{"formula": "α-cristobalite SiO2(101) with 4.9 single silanols per nm²", "case": "band of the Si-O stretch of OH bonded to Al and Si (one mode per cell) at the reacting site after the step Al-O-H* + HfCl4 → Al-O-HfCl3* + HCl (earlier: AlMe3 monomer binds at O-H and loses Me as CH4, then H2O replaces the grafted group's Me with OH, releasing CH4 (twice)), 1.6 nm² cell", "xc": "rev-vdW-DF2", "remark": "such values missed their lab check in r2SCAN+rVV10; the product may have lower forms", "harm. freq. [cm^-1]": 819}